Calculated properties

Q: What does r2SCAN+rVV10//rev-vdW-DF2 give for the decomposition of surface-bound CF2C(O)O to surface-bound CFC(O)O and fluorine adatom on Ru(0001) (remark: not checked against measurements)?
A: The ΔrE for separately adsorbed species is -0.16 eV.

Task: estimate the ωB97M-V//r2SCAN+rVV10 with a CCSD(T) cluster correction result for the reaction SiH4 → SiH3* + H* (opening one of the surface's Si-Si bonds) on H-terminated Si(100)-(2×1), one H per surface dimer atom (A = 1.18 nm² per cell) (remark: not checked against measurements).
Answer: ΔEr for forming the adsorbed products from the non-interacting reactants -0.25 eV

Q: What does HISS give for one N atom replacing one O atom in amorphous In-Ga-Zn oxide (In:Ga:Zn atomic ratio 1:1:4) (O site originally coordinated by two Zn at 1.97 and 1.97 Å and two In at 2.08 and 2.48 Å) (remark: a learned potential made the glass; not checked against measurements, and a related check on crystals missed; a single hole may be bound too weakly; one site in one model)?
A: The (0/+) level's depth below the conduction band minimum is 1.11 eV, the (-/0) level's depth below the conduction band minimum is 0.97 eV, the (0/+) level relative to the valence band maximum is 2.13 eV and the (-/0) level relative to the valence band maximum is 2.28 eV.

Q: What does HSE06+D3(BJ) give for the O-centered Al₂O dangling bond near the monolayer MoS2–amorphous Al2O3 interface after H addition (a-Al2O3 side of interface 2, d = 2.0 Å) (remark: one site in one model; the defect moves or rebonds away from this site; a lower structure may be missing; a lower state of another sort isn't counted; not checked against measurements)?
A: The binding energy (positive if bound) relative to a free H atom (Fermi level at the VBM of monolayer MoS2) is 4.97 eV.

Q: What does r2SCAN on r2SCAN+rVV10 geometries give for an N atom (bonded to 4 Mo of the surface) of reacted NF3 (split into N (on Mo) and 3 × F (on Mo)) on clean (110) surface of molybdenum (areal coverage of 0.89 per square nanometer) (remark: other products may be lower)?
A: The ground-state q_Bader(N) is -1.24 e, the Bader charge on N in the core-hole state, including the charge of the hole is -1.16 e and the change in adsorbate Bader electron population from the ground state to the core-hole state (overestimates electron transfer) is 0.93.

Task: estimate the rev-vdW-DF2 result for an ordered monolayer of the carboxylic acid C5H10O2 (R-COOH → RCOO* + H*, R = butyl, H* on a surface anion) on bare anatase TiO2(101) (3.45 molecules per nm², 2 per cell) (remark: this kind of calculation missed its lab check; such tilts were far too large).
Answer: average tail tilt angle from the surface normal 68.5 deg

Q: What does scalar-relativistic PBE0 give for the isolated neutral Ne–Ga diatomic system (lowest electronic state found, head-on collision, vs. center-of-mass energy) (remark: not checked against measurements)?
A: The distance of closest approach at 1 eV is 1.957 Å, the distance of closest approach at 3 eV is 1.641 Å, the distance of closest approach at 10 eV is 1.337 Å, the distance of closest approach at 30 eV is 1.098 Å, the distance of closest approach at 100 eV is 0.859 Å and the distance of closest approach at 300 eV is 0.633 Å.

Task: estimate the HSE06 on r2SCAN+rVV10 geometries result for a free-standing (010) film of 8 cation layers cut from polar orthorhombic (Pca21) ZrO2 (polar axis c, with 2 × (O replaced by 2 F) on each face per 27 Å² cell) (remark: not checked against measurements; the k-mesh can miss a band edge).
Answer: depth of the bulk conduction band minimum below the mean vacuum level of the two faces 3.15 eV

Task: estimate the r2SCAN meta-GGA result for the jump of one host Al atom into a neighboring Al vacancy in Al3Li [Pm-3m] (2.83 Å jump with fractional vector 0, 0.5, 0.5) (remark: not checked against measurements).
Answer: migration barrier 0.74 eV

Q: What does DD-PBE0 on HSE06 geometries give for Si on N's site next to a vacancy of N in beta-Si3N4 [P63/m] (charge +1, spin 1/2, on the N site with 3 Si at a mean 1.73 Å and the N site with 3 Si at a mean 1.74 Å, about C1 symmetry, nucleus: Si with 1 N at 1.94 Å and 3 Si at 2.17 to 2.22 Å, part of the defect, 3.6 Å from the atom with the most spin)?
A: The ∫(ρ↑ − ρ↓) dV over the atom's Voronoi cell is 0.008 electrons.

Task: estimate the r2SCAN-D4//ωB97X-D3(BJ) result for dissociative electron capture by gaseous WF4 to give WF3 + F⁻ (remark: not checked against measurements; a ground state's spin is unsure).
Answer: 0 K thermochemical threshold energy 2.27 eV

Q: What does r2SCAN+rVV10 give for SiH3 adsorbed on hydroxylated α-quartz SiO2(0001) with 9.7 geminal OH groups per nm² (molecular adsorption, coverage 0.70 nm⁻²)?
A: The Q_Bader(adsorbate), net is 0.02 e, the adsorbate-induced shift of the vacuum level is -0.04 eV and the magnitude of the net Hirshfeld spin moment on the adsorbate is 0.97 μB.

Task: estimate the ωB97X-D3(BJ) result for gaseous SiMe3(NHMe)⁺ (doublet, cation of: trimethyl(methylamino)silane).
Answer: Hirshfeld atomic charge of Si 0.48 e, least positive Hirshfeld charge on one methyl ligand 0.00 e, most positive Hirshfeld partial charge among the CH3 ligands 0.01 e, Hirshfeld charge on the methylamido ligand 0.50 e, Hirshfeld spin on Si 0.04 and min. Hirshfeld spin pop., single CH3 ligand 0.00

Task: estimate the HSE06 on r2SCAN geometries result for an O atom (bonded to 3 In and 1 Ga; 2.95 Å from the defect) at an O vacancy (charge 0; the missing O was bonded to 2 In and 1 Zn; nearest metals Zn at 1.6 Å, In at 1.9 Å, In at 1.9 Å, Ga at 3.3 Å and Zn at 3.6 Å) in amorphous InGaZnO4 (cooled at 3 K/ps) (remark: such values missed their lab check; a learned potential made the glass).
Answer: oxygen-17 quadrupolar coupling C_Q 1.66 MHz

Q: What does DD-r2SCAN give for P at the O position in m-HfO2 (O site in a shell of 3 Hf, mean radius 2.08 Å, charge states +3 and +2 with net moments of 0 μB and 1 μB respectively, the +3 state being metastable) (remark: it has rearranged away from the named sites; one charge is never the lowest (negative U); such values missed their lab check)?
A: The Franck–Condon relaxation energy in charge state +3 after a vertical transition from charge state +2 is 2.22 eV and the Franck–Condon relaxation energy in charge state +2 after a vertical transition from charge state +3 is 1.55 eV.

Task: estimate the optB88-vdW//r2SCAN+rVV10 result for the reaction RuO3(OH)* + H2 → RuHO3* + H2O on TiN(111), with a full layer of O in the places of the next N, and H on one O in three, carrying the product of O-H* + RuO4 → O* and (RuO4·H)* (A = 0.93 nm² per cell) (remark: not checked against measurements; the reference surface relaxed to a lower form).
Answer: ΔEr for forming the adsorbed products from the non-interacting reactants -1.06 eV, ΔEr for non-interacting reactants going to non-interacting products 0.18 eV and desorption energy of the gaseous by-product 1.25 eV